## BiSbS$_3$ in R3m
rev-vdW-DF2 results
formation energy from the elements: -0.41 eV atom⁻¹

## GaAl$_2$PAs$_2$ in Imm2
DFT-PBE results
a: 4.004 Å
length of lattice vector b: 12.00 Å
unit-cell parameter c: 5.655 Å
crystal density: 3.721 g/cm3
avg. NN distance r$_{NN}$: 2.418 Å
closest atom–atom distance: 2.384 Å

## NaCu$_3$TiSe$_4$ in P$\bar{4}$3m, substitutional cadmium impurity at the sodium site (Cd$_{\mathrm{Na}}$), 1/4 substitution
WC results
remark: doubtful: it includes the strain energy of another functional's geometry
substitution energy E$_{sub}$: 2.34 eV

## In$_2$AlGaO$_6$ in Cm
DFT-r2SCAN results
effective mass of electrons: 0.27 mₑ

## Ti2Mo5 in Fmmm
DFT-PBE results
DOS near E$_F$ (about ±0.4 eV): 0.885 states/eV per atom

## CuPt-ordered InGaSb$_2$(11$\bar{2}$0) surface, slab thickness = 9.1 Å
DFT-PBE results
EA: 3.96 eV

## lonsdaleite (carbon) in P6$_3$/mmc, (10$\bar{1}$0) surface plane, 10.8 Å thick hydrogen-passivated film
DFT-PBEsol results
IP: 2.92 eV

## MnSTe in Pca2$_1$
DFT-HSE06 results
largest on-site spin moment: 1.202 μB

## La$_3$Sc in Imm2
PET-OMat-S (machine-learned potential) results
lowest ω$_{opt}$(Γ) (< 0 if imaginary): 46.74 1/cm

## MgCdICl$_3$, 2D sheet
HSE06@PBE results
IP: 7.52 eV

## WMo$_2$S$_6$ in Cm, 2D sheet, 1 ML
PBE+D3(BJ) results
EA: 4.15 eV

## In$_2$PAs(11$\bar{2}$0) surface in P3m1, slab thickness = 4.3 Å
DFT-PBE results
specific surface energy: 0.37 J m⁻²